DFT results

- pseudomorphically strained Al$_{0.25}$Ga$_{0.75}$As layer on GaAs(001), int. 1: HSE06 (remark: the alloy is an ordered stand-in; this method missed its lab check) valence band offset (VBM of GaAs less that of Al0.25Ga0.75As) 0.14 eV
- amorphous carbon-doped silicon oxide (SiCOH) with a methyl/Si molar ratio of unity (represented by Si$_{22}$C$_{22}$O$_{33}$H$_{66}$), reaction Si-CH3 + H2O → Si-OH + CH4 of one molecule with one Si-CH3 bond, molecule in place before attack on Si with 2 O and 2 C ligands, at one bond of length 1.85 Å selected for a low TS, leaving C attached to 3 H and 1 Si at 111°, 111° and 113° relative to the bond: r²SCAN+rVV10 (remark: the glass is a bond-switching model) distance from the attacked Si to the leaving C 1.85 Å, distance from the attacked Si to the molecule's O 4.74 Å, distance from the molecule's O to the transferred H 0.97 Å, distance from the leaving C to the transferred H 3.83 Å
- Br-terminated Si(100)-(2×1) (one Br per dimer atom), etch step (*Si)2(*SiBr)SiBr + HF(g) → (*Si)2(*SiBr)SiF + HBr(g) (HF replacing Br), 1.18 nm² supercell: transition-state theory on HSE06-D3(BJ)//r²SCAN+rVV10 with a ωB97M-V cluster correction (remark: r2SCAN+rVV10 missed its lab check on barriers) log10 of the rate of crossing the barrier in s⁻¹ (from the gas at 1 Torr, per free site, 25 °C) -15.1, log10 of the rate of crossing the barrier in s⁻¹ (from the gas at 1 Torr, per free site, 250 °C) -7.4, log10 of the rate of crossing the barrier in s⁻¹ (from the gas at 1 Torr, per free site, 600 °C) -3.2, log10 of the rate constant of crossing the barrier in s⁻¹ (from the adsorbed state, 25 °C) -7.2
- a-InGaZnO (In:Ga:Zn = 2:1:1), O atom (bonded to 3 In; 1.88 Å from the defect) at interstitial H (charge -1; as a hydroxyl; nearest metals In at 2.5 Å, Zn at 2.6 Å, Ga at 2.6 Å, In at 2.6 Å and In at 3.0 Å): r²SCAN (remark: not checked against measurements; a learned potential made the glass; it may ionize in a larger cell; metals trap two of the electrons, and in HSE06 such forms are almost never as stable as charge +1; includes a lasting rearrangement of the glass; without the cell's charged background, about 0.2 eV higher per unit of positive charge; with the core hole its sign may differ) initial-state O 1s binding-energy shift (relative to its element's mean in the defect-free film) 0.20 eV, initial-state O 1s binding-energy shift (relative to the same atom without the defect) -0.17 eV